Computed values

1. trigonal Sr4ScRh2O9 (P321): r2SCAN cell volume per atom 13.6 A^3/atom
2. rhombohedral silicon monophosphide (R3m): r2SCAN+rVV10 electron effective mass mn* (density of states) 1.2 m₀, conduction band effective density of states Nc at room temperature 3.5e+19 cm⁻³, energy separation to the next conduction band 0.75 eV, effective mass of a hole (m*h) 0.43 m₀, density of states effective mass of holes 1.0 m₀, valence-band effective DOS at room temperature 2.6e+19 cm⁻³
3. hexagonal Hf2Zr7 (P-62m): r2SCAN ε″ (interband, 3 eV) 15, ε″ (interband, 5 eV) 7.5
4. trigonal Ba3ScSb2O9 (P-3m1): r2SCAN lightness in the CIE L*a*b* color space 40, a* 4, CIELAB b* -3, chroma C* 5
5. monoclinic Tl4TiSe4 (P2_1/c): r2SCAN+rVV10 CBM effective mass 5.30 m₀
6. La2MnAu3Ge4 (P-4m2): r2SCAN+SOC MAE per unit volume -0.80 MJ/m³, magnetic anisotropy energy (MAE) -1.0 meV per magnetic atom, spin contribution to the magnetization 0.24 T
7. orthorhombic Y2Ir2Al (Immm): r2SCAN bulk modulus 131 GPa
8. trigonal Ba3CrU2S9 (P-3m1): r2SCAN+rVV10 ΔHf -1.93 eV/atom
9. tetragonal Rh2In2Ga (P4/mbm): r2SCAN reflectance at a wavelength of 450 nm 38 %, reflectance at a wavelength of 550 nm 44 %, reflectance at a wavelength of 633 nm 50 %, reflectance at a wavelength of 650 nm 50 %
10. monoclinic Y4GeSb2As (P2/m): r2SCAN+rVV10 400–700 nm absorption cross section per volume of a sphere in water in the small-particle limit 16 μm²/μm³, 700–1350 nm absorption cross section per volume of a sphere in water in the small-particle limit 11 μm²/μm³
11. Nb5RuPt4 (P4/mmm): r2SCAN DOS at the Fermi level (SOC included) 0.76 per eV per atom, cohesive energy including spin-orbit coupling 6.43 eV/atom
12. monoclinic K3Sr2PaTe6 (C2/m): r2SCAN+rVV10 hull distance 0.0 meV/atom, atomisation energy per atom 3.90 eV/atom, mass per unit volume 4.71 g/cc, formation energy per atom including spin-orbit coupling -1.527 eV/atom
13. hexagonal TiAuSn (P6_3mc): r2SCAN DOS at the Fermi level (SOC included) 0.32 per eV per atom
14. Y2AuGa3 (P3m1): r2SCAN Re εr at 633 nm wavelength 9.0, absorptive part ε2 of the complex permittivity for 633 nm light 32
15. Pd5CuAs (P4/mmm): r2SCAN Drude plasma frequency 5.25 eV, Fermi velocity vF (rms) 6.32 ×10⁵ m/s, λ × ρ0 11.8 ×10⁻¹⁶ Ω m², smallest principal plasma frequency 5.02 eV, plasma frequency along the direction where it is highest 5.69 eV, ρ × λ (best axis) 9.77 ×10⁻¹⁶ Ω m²
16. cubic Ni2PtSn (Fm-3m): r2SCAN lightness in the CIE L*a*b* color space 79, a* -1, CIELAB b* 16, chroma C* 16
17. orthorhombic MgZr2Ta (Pmmm): r2SCAN Fermi-level density of states 1.17 per eV per atom
18. Ca3Cu2Sb3 (Cmcm): r2SCAN DOS at the Fermi level (SOC included) 0.27 per eV per atom
19. cubic Sr2GaRuO6 (Fm-3m): r2SCAN+SOC MAE per unit volume 0.31 MJ/m³, magnetic anisotropy energy (MAE) 0.23 meV per magnetic atom
20. monoclinic La4SnSbS2 (P2/m): r2SCAN+rVV10 lightness in the CIE L*a*b* color space 64, a* -1, CIELAB b* -1, chroma C* 2
21. CuFe2V3O12 (P-1): r2SCAN+U computed bandgap energy 0.74 eV
22. PdF4 (Fdd2): r2SCAN+SOC spin splitting ΔEVB 2 meV, magnitude of the conduction-band spin splitting 10 meV
23. CsReCl2F6 (P21/c): r2SCAN nearest-neighbour Re–F distance 1.88 Å, minimum Cl–Cl interatomic distance 2.00 Å, nearest-neighbour Cs–F distance 3.05 Å
24. monoclinic Th2PuN5 (C2/c): r2SCAN nearest-neighbour Pu–N distance 1.93 Å, nearest-neighbour Th–N distance 2.30 Å